First-principles data

Calculations on an O atom (bonded to 2 Ga and 1 Zn; 3.26 Å from the defect) at an O vacancy (charge +2; the missing O was bonded to 1 In, 2 Ga and 1 Zn; nearest metals In at 2.4 Å, Ga at 2.5 Å, Zn at 2.5 Å, Ga at 2.7 Å and Ga at 3.3 Å) in amorphous InGaZnO4 of low density (5.53 g/cm³) with r2SCAN meta-GGA (remark: such values missed their lab check; a learned potential made the glass) yield a nuclear quadrupole coupling constant C_Q of ¹⁷O of 5.50 MHz and a η$_{Q}$ of 0.34.